DFT results

compound; system; theory; remark; E_des(etch product) [eV]
(0001) surface of fluorinated α-Al2O3, 10.2 F atoms/nm²; reaction Al(SCH3)3* → Al vacancy + Al(SCH3)3(g) at a top Al atom (originally bonded to 3 F and 3 O), rebuilt surface geometry, in-plane cell area 1.37 nm²; ωB97M-V//r2SCAN+rVV10; "not checked against measurements; a state may be metastable; the surface has many rebuilt forms, and lower ones may exist"; 5.76
α-PdCl2(110); reaction Pd(OH)2* → Pd vacancy + Pd(OH)2(g) at a top Pd atom (originally bonded to 4 Cl), 1.55 nm² cell; rev-vdW-DF2//r2SCAN+rVV10; not checked against measurements; 4.75
HfO2(-111) (monoclinic, fluorinated surface, 18.3 F/nm²); "reaction Hf(CF3COO)4* → Hf vacancy + Hf(CF3COO)4(g) at a top Hf atom (originally bonded to 6 F; already out on the surface, 6.3 Å from its lattice site), rebuilt surface geometry, in-plane cell area 1.31 nm²"; HSE06-D3(BJ)//r2SCAN+rVV10; "not checked against measurements; crowded by its periodic images; includes a rearrangement of the surface; the surface has many rebuilt forms, and lower ones may exist; the surface is metastable, as it has a lower form"; 4.61
GaF3(01-12) at its sixfold site; reaction Ga(C2H5)3* → Ga vacancy + Ga(C2H5)3(g) at a top Ga atom (originally bonded to 6 F), 2.01 nm² cell; ωB97M-V//r2SCAN+rVV10; "not checked against measurements; a state may be metastable"; 2.91
(100) surface of β-ZrF4; reaction Zr(OH)3* + F* → Zr vacancy + ZrF(OH)3(g) at a top Zr atom (originally bonded to 6 F), lateral cell area of 1.54 nm²; RPBE//r2SCAN+rVV10; not checked against measurements; 1.21
α-AlF3(01-12) at its sixfold-coordinated site; reaction Al(CH3)3* → Al vacancy + Al(CH3)3(g) at a top Al atom (originally bonded to 6 F), lateral cell area of 1.92 nm²; ωB97M-V//r2SCAN+rVV10; not checked against measurements; 3.38
surface-fluorinated rutile-type SnO2(110) with an areal F density of 9.3 nm⁻²; reaction Sn(OCH3)2* + 2 F* → Sn vacancy + SnF2(OCH3)2(g) at a top Sn atom (originally bonded to 5 O and 1 F), lateral cell area of 1.29 nm²; rev-vdW-DF2//r2SCAN+rVV10; "not checked against measurements; a state may be metastable; its electronic state is in doubt; sensitive to the slab's thickness"; 3.37
(10-14)-oriented MnCl2 surface; reaction Mn(CH3CN)2* + 2 Cl* → Mn vacancy + MnCl2(CH3CN)2(g) at a top Mn atom (originally bonded to 5 Cl), lateral cell area of 1.58 nm²; HSE06-D3(BJ)//r2SCAN+rVV10; "not checked against measurements; a state may be metastable"; 2.88
bare CoO(100); reaction Co(acnac)2* + 2 H* (on O) → Co vacancy holding 2 H + Co(acnac)2(g) (acnac = 4-iminopent-2-en-2-olate) at a top Co atom (originally bonded to 5 O), 1.42 nm² cell; r2SCAN+rVV10; "not checked against measurements; a structure isn't fully relaxed; another spin state is close in energy"; 2.50
(01-12)-oriented InF3 surface; reaction In(PEt3)* + 3 F* → In vacancy + InF3(PEt3)(g) at a top In atom (originally bonded to 6 F), lateral cell area of 1.17 nm²; ωB97M-V//r2SCAN+rVV10; not checked against measurements; 4.64
(111)-oriented SrF2 surface; reaction Sr(C2H5)2* → Sr vacancy + Sr(C2H5)2(g) at a top Sr atom (originally bonded to 7 F), lateral cell area of 1.29 nm²; HSE06-D3(BJ)//r2SCAN+rVV10; not checked against measurements; 5.97
CoCl2(10-14) with one added CoCl2 unit; reaction CoBr* + Cl* → CoClBr(g) at the added Co atom (originally bonded to 4 Cl), 1.49 nm² cell; rev-vdW-DF2//r2SCAN+rVV10; not checked against measurements; 1.29
(110)-oriented CuCl surface; reaction Cu(THF)* + Cl* → Cu vacancy + CuCl(THF)(g) at a top Cu atom (originally bonded to 3 Cl), lateral cell area of 1.60 nm²; ωB97M-V//r2SCAN+rVV10; "not checked against measurements; the whole slab distorted, so it may not be the real surface"; 2.25